[r2SCAN+rVV10//rev-vdW-DF2] reaction 1/2 [RuF5]2(g) + 5/2 HCHO(g) → Ru(s) + 5/2 CO(g) + 5 HF(g) (remark: this method missed its lab check, putting depositions too far uphill): reaction energy from total electronic energies = -1.81 eV, ΔG_rxn (200 °C, each gas at 1 bar) = -4.96 eV, ΔG_rxn (300 °C, each gas at 1 bar) = -5.58 eV, ΔG_rxn (400 °C, each gas at 1 bar) = -6.20 eV
[r2SCAN+rVV10//rev-vdW-DF2] the reaction MoOCl3(g) + Al(CH3)3(g) → Mo(s) + AlCl3(g) + CO(g) + 1/2 H2(g) + 2 CH4(g) (remark: this method missed its lab check, putting depositions too far uphill): reaction energy from total electronic energies = -1.76 eV, ΔG_rxn (200 °C, each gas at 1 bar) = -2.99 eV, ΔG_rxn (300 °C, each gas at 1 bar) = -3.21 eV, ΔG_rxn (400 °C, each gas at 1 bar) = -3.44 eV